Computed values

| Crystal | Symmetry | Functional | Result |
|---|---|---|---|
| lead mercury iodide (PbHgI4) | P1 | r2SCAN+rVV10 | magnetic moment 0.00 μ_B/atom |
| TlBiSiTe4 | I222 | r2SCAN meta-GGA | ρ_calc 5.96 g/cm3; formation energy with respect to competing phases 78 meV atom⁻¹; cohesive energy (E_coh) 2.77 eV per atom |
| PrMgPd2 | P4/mmm | r2SCAN meta-GGA | ρ_calc 7.88 g/cm3; N(E_F) 0.406 per eV per atom |
| delafossite LaCuO2 | - | r2SCAN meta-GGA | ρ_calc 5.38 g/cm3; formation energy with respect to competing phases 19 meV atom⁻¹; cohesive energy (E_coh) 5.87 eV per atom |
| cesium sodium gallium fluoride (Cs2NaGaF6) | Fm-3m | r2SCAN meta-GGA | static ε_r 6.6 |
| lithium nickel silicide (Li3NiSi) | R3m | r2SCAN meta-GGA | cell volume per atom 12.8 Å^3/atom |
| ZrIBr | Pnma | HSE06 hybrid DFT | calculated band gap 0.89 eV |
| RbICl2 | P2_1/c | r2SCAN meta-GGA | ε_∞ (r2SCAN) 3.27 |
| Li2NiF4 | Imma | derived from harmonic phonons (r2SCAN+U, with PBE+U's Born charges) | harmonic volumetric heat capacity at 298 K (r2SCAN+U) 3.35 MJ/(m³·K) |
| InSiHS | P-3m1 | r2SCAN+rVV10 | E_form -0.32 eV per atom |
| Cd(SCN)2 | P2_1/c | r2SCAN, of the electrons alone, at long wavelengths | refractive index n 1.858; n_max − n_min 0.414 |
| ZrCoGeH | P4/nmm | DFT (PBEsol) | electron–phonon coupling constant times mean square phonon energy 954 meV²; Allen–Dynes logarithmic average frequency 27.8 meV; thermodynamic critical field μ₀H_c(T = 0 K) 0 mT |